Q: What does DLPNO-CCSD(T)/CBS//B3LYP-D4 plus ωB97M-V/SMD solvation give for the aqueous cleavage of the Si-H bond of Si(OH)3-H by OH⁻ (3 further explicit waters, etchant at 1 mol/L, associative path) (remark: this method missed its lab check)?
A: The Gibbs energy of the reactant complex relative to the separated reactants (25 °C) is -7.4 kJ/mol, the Gibbs energy of the first transition state relative to the separated reactants (Si-O forms, 25 °C) is 42.0 kJ/mol, the Gibbs energy of the first intermediate relative to the separated reactants (adduct, 25 °C) is 10.5 kJ/mol, the Gibbs energy of the second transition state relative to the separated reactants (Si-H breaks, 25 °C) is 49.2 kJ/mol, the Gibbs energy of the second intermediate relative to the separated reactants (with the bond broken and a new group on the center, 25 °C) is 12.8 kJ/mol and the Gibbs energy of the third transition state relative to the separated reactants (H transfer, 25 °C) is 14.1 kJ/mol.

Task: estimate the r²SCAN-D4/SMD//B3LYP-D4 result for the aqueous cleavage of the Si-O bond of Si(CH3)-O at a corner of the cage Si4O6, whose other corners bear H (a cluster model of a low-k organosilicate) by HF with H3O⁺ (3 further explicit waters, etchant at 1 mol/L, its parts already together, associative path) (remark: this method missed its lab check).
Answer: Gibbs energy of the reactant complex relative to the separated reactants (25 °C) 32.9 kJ/mol, Gibbs energy of the intermediate relative to the separated reactants (adduct, 25 °C) 69.1 kJ/mol, Gibbs energy of the second transition state relative to the separated reactants (Si-O breaks and 2 H transfers, 25 °C) 71.5 kJ/mol and Gibbs energy of the product complex relative to the separated reactants (25 °C) -51.7 kJ/mol

Task: estimate the LC-ωPBE-D3(BJ)/SMD//B3LYP-D4 result for the aqueous cleavage of the Si-C bond of Si(OH)3-CH2CH2SiH3 (a cluster model of SiC or SiCO) by acid hydrolysis with H3O⁺ (3 further explicit waters, etchant at 1 mol/L, dissociative path) (remark: this method missed its lab check; probably too high, as the hydronium must stay beside the bond).
Answer: Gibbs energy of the reactant complex relative to the separated reactants (25 °C) 27.8 kJ/mol, Gibbs energy of the first transition state relative to the separated reactants (Si-C breaks and 2 H transfers, 25 °C) 186.2 kJ/mol, Gibbs energy of the intermediate relative to the separated reactants (with the bond broken and nothing in its place, 25 °C) 113.7 kJ/mol and Gibbs energy of the product complex relative to the separated reactants (25 °C) -54.1 kJ/mol

Task: estimate the ωB97M-V/C-PCM//B3LYP-D4 result for the aqueous Ga–As oxidation reaction between Br$_{2}$ and the Ga(OH)$_{2}$(H$_{2}$O)–AsH$_{2}$ molecular cluster model of GaAs (3 further explicit waters, etchant at 1 mol/L, multistep oxidation) (remark: this method missed its lab check; includes the metal's uptake of water; the metal may hold too few waters).
Answer: Gibbs energy of the reactant complex relative to the separated reactants (25 °C) -0.1 kJ/mol, Gibbs energy of the first intermediate relative to the separated reactants (with the bond whole and no new group other than water on the metal after the oxidant has split, 25 °C) -110.1 kJ/mol, Gibbs energy of the second intermediate relative to the separated reactants (with the bond whole and no new group other than water on the metal after the oxidant has split, 25 °C) -146.3 kJ/mol, Gibbs energy of the third transition state relative to the separated reactants (Ga-Br forms, Ga-As breaks and As-Br breaks, 25 °C) -140.0 kJ/mol and Gibbs energy of the product complex relative to the separated reactants (25 °C) -232.1 kJ/mol

Task: estimate the r²SCAN-D4/SMD//B3LYP-D4 result for the aqueous cleavage of the Zr-N bond of Zr(OH)3-NHZr(OH)3 (a cluster model of the oxidised surface of a nitride of Zr) by H2O2 (keeping its O-O bond) (3 further explicit waters, etchant at 1 mol/L, a path on which the metal first binds the new group) (remark: this method missed its lab check; includes the metal's uptake of water; the metal may hold too few waters; forms with a further bridge, which can be much lower, were left out).
Answer: Gibbs energy of the reactant complex relative to the separated reactants (25 °C) -127.6 kJ/mol, Gibbs energy of the first intermediate relative to the separated reactants (with the bond whole and a new group other than water on the metal, 25 °C) -140.5 kJ/mol, Gibbs energy of the second transition state relative to the separated reactants (2 H transfers, 25 °C) -99.9 kJ/mol, Gibbs energy of the second intermediate relative to the separated reactants (with the bond whole and a new group other than water on the metal, 25 °C) -160.1 kJ/mol, Gibbs energy of the third intermediate relative to the separated reactants (with the bond whole and a new group other than water on the metal, 25 °C) -162.1 kJ/mol and Gibbs energy of the product complex relative to the separated reactants (25 °C) -205.7 kJ/mol

Q: What does r²SCAN-D4/SMD//B3LYP-D4 give for Si-H oxidation of Si(OH)F$_{2}$-H by CH3COOOH(aq) (3 further explicit waters, etchant at 1 mol/L, multistep oxidation) (remark: this method missed its lab check)?
A: The Gibbs energy of the reactant complex relative to the separated reactants (25 °C) is 18.0 kJ/mol, the Gibbs energy of the first transition state relative to the separated reactants (Si-O forms and H transfer, 25 °C) is 24.5 kJ/mol, the Gibbs energy of the first intermediate relative to the separated reactants (adduct, 25 °C) is 22.7 kJ/mol, the Gibbs energy of the second intermediate relative to the separated reactants (adduct, 25 °C) is 25.0 kJ/mol, the Gibbs energy of the third transition state relative to the separated reactants (Si-O forms, 25 °C) is 47.8 kJ/mol and the Gibbs energy of the third intermediate relative to the separated reactants (adduct, 25 °C) is 16.4 kJ/mol.

Task: estimate the r²SCAN-D4/SMD//B3LYP-D4 result for the aqueous cleavage of the Si-N bond of Si(CH2SiH3)(OH)2-NHSiH3 (a cluster model of SiCN) by HF (3 further explicit waters, etchant at 1 mol/L, associative path) (remark: this method missed its lab check).
Answer: Gibbs energy of the reactant complex relative to the separated reactants (25 °C) 21.4 kJ/mol, Gibbs energy of the first transition state relative to the separated reactants (Si-F forms, 25 °C) 47.1 kJ/mol, Gibbs energy of the intermediate relative to the separated reactants (adduct, 25 °C) -6.9 kJ/mol, Gibbs energy of the second transition state relative to the separated reactants (Si-N breaks, 25 °C) -5.0 kJ/mol and Gibbs energy of the product complex relative to the separated reactants (25 °C) -41.6 kJ/mol

Task: estimate the ωB97M-V/C-PCM//B3LYP-D4 result for the Ge wet-etch step modeled by Ge-Ge cleavage of the GeH(OH)$_{2}$-GeH$_{3}$ cluster with F⁻(aq) (3 further explicit waters, etchant at 1 mol/L, associative path) (remark: this method missed its lab check).
Answer: Gibbs energy of the reactant complex relative to the separated reactants (25 °C) 20.6 kJ/mol, Gibbs energy of the first intermediate relative to the separated reactants (adduct, 25 °C) 28.8 kJ/mol, Gibbs energy of the second transition state relative to the separated reactants (Ge-Ge breaks, 25 °C) 93.3 kJ/mol, Gibbs energy of the second intermediate relative to the separated reactants (with the bond broken and a new group on the center, 25 °C) 91.9 kJ/mol, Gibbs energy of the third transition state relative to the separated reactants (Ge-O forms, 25 °C) 94.2 kJ/mol and Gibbs energy of the third intermediate relative to the separated reactants (with the bond broken and a new group on the center, 25 °C) 84.9 kJ/mol

Task: estimate the ωB97M-V/C-PCM//B3LYP-D4 result for the reaction of the SiO$_{2}$ model cluster Si(OH)F$_{2}$-OSiH$_{3}$ with OH⁻ and N(CH$_{3}$)$_{4}$⁺ in water that breaks the Si–O bond (3 further explicit waters, etchant at 1 mol/L, its parts already together, associative path) (remark: this method missed its lab check).
Answer: Gibbs energy of the reactant complex relative to the separated reactants (25 °C) -48.2 kJ/mol, Gibbs energy of the first transition state relative to the separated reactants (Si-O forms and 2 H transfers, 25 °C) -3.9 kJ/mol, Gibbs energy of the intermediate relative to the separated reactants (adduct, 25 °C) -72.2 kJ/mol, Gibbs energy of the second transition state relative to the separated reactants (Si-O breaks, 25 °C) -12.8 kJ/mol and Gibbs energy of the product complex relative to the separated reactants (25 °C) -45.4 kJ/mol

Q: What does r²SCAN-D4/SMD//B3LYP-D4 give for aqueous Ge-H scission on germanium (GeH(GeH$_{3}$)(OH)-H cluster) with F⁻ as the etching species (3 further explicit waters, etchant at 1 mol/L, associative path) (remark: this method missed its lab check)?
A: The Gibbs energy of the reactant complex relative to the separated reactants (25 °C) is 22.6 kJ/mol, the Gibbs energy of the first transition state relative to the separated reactants (Ge-F forms, 25 °C) is 104.9 kJ/mol, the Gibbs energy of the first intermediate relative to the separated reactants (adduct, 25 °C) is 58.0 kJ/mol, the Gibbs energy of the second intermediate relative to the separated reactants (with the bond broken and a new group on the center, 25 °C) is 128.7 kJ/mol and the Gibbs energy of the product complex relative to the separated reactants (25 °C) is 21.9 kJ/mol.

Q: What does ωB97M-V/SMD//B3LYP-D4 give for the aqueous In–As oxidation reaction between Cl$_{2}$ and the In(OH)$_{2}$(H$_{2}$O)–AsH$_{2}$ molecular cluster model of InAs (3 further explicit waters, etchant at 1 mol/L, multistep oxidation) (remark: this method missed its lab check; includes the metal's uptake of water; the metal may hold too few waters)?
A: The Gibbs energy of the reactant complex relative to the separated reactants (25 °C) is 3.6 kJ/mol, the Gibbs energy of the first transition state relative to the separated reactants (In-Cl forms, As-Cl forms and Cl-Cl breaks, 25 °C) is 31.1 kJ/mol, the Gibbs energy of the intermediate relative to the separated reactants (with the bond whole and a new group other than water on the metal after the oxidant has split, 25 °C) is -253.3 kJ/mol, the Gibbs energy of the second transition state relative to the separated reactants (In-As breaks and 3 H transfers, 25 °C) is -236.6 kJ/mol and the Gibbs energy of the product complex relative to the separated reactants (25 °C) is -316.4 kJ/mol.

Task: estimate the r²SCAN-D4/SMD//B3LYP-D4 result for Ge–H bond cleavage in the germanium cluster model GeH(GeH$_{3}$)$_{2}$-H by HF$_{2}$⁻ in aqueous solution (4 further explicit waters, etchant at 1 mol/L, direct path with no adduct) (remark: this method missed its lab check).
Answer: Gibbs energy of the reactant complex relative to the separated reactants (25 °C) 25.6 kJ/mol, Gibbs energy of the transition state relative to the separated reactants (Ge-F forms, Ge-H breaks and H transfer, 25 °C) 123.3 kJ/mol and Gibbs energy of the product complex relative to the separated reactants (25 °C) 22.2 kJ/mol

Task: estimate the ωB97M-V/SMD//B3LYP-D4 result for the aqueous cleavage of the Si-O bond of Si(OH)2-O in the ring Si(OH)2O(SiH2O) (a cluster model of strained SiO2) by F⁻ (3 further explicit waters, etchant at 1 mol/L, associative path) (remark: this method missed its lab check).
Answer: Gibbs energy of the reactant complex relative to the separated reactants (25 °C) 8.7 kJ/mol, Gibbs energy of the first transition state relative to the separated reactants (Si-F forms, 25 °C) 23.4 kJ/mol, Gibbs energy of the intermediate relative to the separated reactants (adduct, 25 °C) -30.0 kJ/mol, Gibbs energy of the second transition state relative to the separated reactants (Si-O breaks, 25 °C) -28.3 kJ/mol and Gibbs energy of the product complex relative to the separated reactants (25 °C) -72.7 kJ/mol

Task: estimate the r²SCAN-D4/SMD//B3LYP-D4 result for Si-Ge bond breaking by H2O in the water-solvated SiH(OH)$_{2}$-GeH$_{3}$ cluster model of SiGe (3 further explicit waters, in pure water, associative path) (remark: this method missed its lab check).
Answer: Gibbs energy of the reactant complex relative to the separated reactants (25 °C) 2.6 kJ/mol, Gibbs energy of the first intermediate relative to the separated reactants (adduct, 25 °C) 48.6 kJ/mol, Gibbs energy of the second transition state relative to the separated reactants (Si-Ge breaks, 25 °C) 70.2 kJ/mol, Gibbs energy of the second intermediate relative to the separated reactants (with the bond broken and a new group on the center, 25 °C) 51.0 kJ/mol, Gibbs energy of the third intermediate relative to the separated reactants (with the bond broken and a new group on the center, 25 °C) 39.4 kJ/mol and Gibbs energy of the product complex relative to the separated reactants (25 °C) -85.4 kJ/mol

Task: estimate the LC-ωPBE-D3(BJ)/SMD//B3LYP-D4 result for the aqueous-phase oxidation of Ge(SiH$_{3}$)(OH)$_{2}$-SiH$_{3}$ (a cluster representing SiGe) at the Ge-Si bond by the HO$_{2}$⁻ ion (4 further explicit waters, etchant at 1 mol/L, multistep oxidation) (remark: this method missed its lab check).
Answer: Gibbs energy of the reactant complex relative to the separated reactants (25 °C) 6.6 kJ/mol, Gibbs energy of the first transition state relative to the separated reactants (Si-O forms, 25 °C) 21.6 kJ/mol, Gibbs energy of the intermediate relative to the separated reactants (with the bond whole, 25 °C) 15.2 kJ/mol, Gibbs energy of the second transition state relative to the separated reactants (Ge-O forms, Ge-Si breaks, O-O breaks and H transfer, 25 °C) 47.3 kJ/mol and Gibbs energy of the product complex relative to the separated reactants (25 °C) -453.4 kJ/mol

Task: estimate the LC-ωPBE-D3(BJ)/SMD//B3LYP-D4 result for the aqueous cleavage of the Si-Si bond of Si(SiH3)(CH3)(OH)-SiH3 (a cluster model of silicon with carbon) by HF2⁻ (3 further explicit waters, etchant at 1 mol/L, associative path) (remark: this method missed its lab check).
Answer: Gibbs energy of the reactant complex relative to the separated reactants (25 °C) 22.4 kJ/mol, Gibbs energy of the first transition state relative to the separated reactants (Si-F forms, 25 °C) 67.4 kJ/mol, Gibbs energy of the first intermediate relative to the separated reactants (adduct, 25 °C) 53.6 kJ/mol, Gibbs energy of the second transition state relative to the separated reactants (Si-Si breaks, 25 °C) 87.0 kJ/mol, Gibbs energy of the second intermediate relative to the separated reactants (with the bond broken and a new group on the center, 25 °C) 69.0 kJ/mol and Gibbs energy of the third transition state relative to the separated reactants (3 H transfers, 25 °C) 71.6 kJ/mol